Calculated properties

Crystal; System; Functional; Remark; Result
dried non-crystalline SiO2 with strained, surface-exposed Si and free OH at an areal density of 1.4 nm⁻²; "Si atom (in Cl3Si; bonded to 3 Cl, and to O of the surface) of reacted SiHCl3 (split into Cl3Si (on O) and H (on Si)), surface concentration Γ = 0.69 nm⁻²"; PBEsol ΔSCF on r2SCAN+rVV10 geometries; "its lab check passed, but had no case like this; one small patch, and a learned potential made the glass; the surface is metastable, as it has a lower form; other products may be lower"; "Si 2p3/2 core-level binding energy (CLBE, from the surface's pre-adsorption vacuum level, aligned to one measured peak) 109.09 eV; Si 2p3/2 BE shift from the substrate signal 0.52 eV"
adsorbate-free Si(100) with buckled Si-Si dimers in a p(2×2) arrangement; "surface Si atom (bonded to 3 Si, and to C of the adsorbate; 0.2 Å below the adsorbate-free surface's top heavy atom; one of 2 alike) beside reacted InMe3 (split into CH3In (on Si) and 2 × CH3 (on Si)), surface concentration Γ = 0.85 nm⁻²"; HSE06 ΔSCF on r2SCAN+rVV10 geometries; "its lab check passed, but had no case like this; other products may be lower"; "Si 2p3/2 core-level binding energy (CLBE, from the surface's pre-adsorption vacuum level, aligned to one measured peak) 104.46 eV; Si 2p3/2 BE shift from the substrate signal 0.16 eV"
clean NiSi(010) (Pnma setting, b the shortest axis); "surface Si atom (bonded to 4 Ni and Si, and to Al of the adsorbate; 0.1 Å above the adsorbate-free surface's top heavy atom) beside reacted AlMe2Cl (split into CH3AlCl (on Ni and Si) and CH3 (on Si)), surface concentration Γ = 0.89 nm⁻²"; PBEsol ΔSCF on r2SCAN+rVV10 geometries; "its lab check passed, but had no case like this; the thin slab distorts; the surface is metastable, as it has a lower form; other products may be lower"; "BE(Si 2p3/2) relative to the Fermi edge with single-line experimental calibration 99.10 eV; Si 2p3/2 BE shift from the substrate signal -0.67 eV"
adsorbate-free (111) surface of CoSi2 with Si/Co/Si as its top three atomic layers; "surface Si atom (bonded to 3 Co and 3 Si, and to O of the adsorbate; level with the adsorbate-free surface's top heavy atom) beside intact adsorbed AlMe2(OiPr), surface concentration Γ = 0.91 nm⁻²"; RPBE ΔSCF on r2SCAN+rVV10 geometries; "its lab check passed, but had no case like this; at best metastable, as a reacted form is lower"; "BE(Si 2p3/2) relative to the Fermi edge with single-line experimental calibration 99.75 eV; Si 2p3/2 BE shift from the substrate signal 0.25 eV"
clean (0001) surface of β-Si3N4; "surface Si atom (bonded to 3 N, and to Br of the adsorbate; 0.3 Å below the adsorbate-free surface's top heavy atom) beside intact adsorbed HBr, surface concentration Γ = 0.67 nm⁻²"; HSE06 ΔSCF on r2SCAN+rVV10 geometries; "its lab check passed, but had no case like this; the surface is metastable, as it has a lower form; at best metastable, as a reacted form is lower"; "Si 2p3/2 core-level binding energy (CLBE, from the surface's pre-adsorption vacuum level, aligned to one measured peak) 107.27 eV; Si 2p3/2 BE shift from the substrate signal 0.46 eV"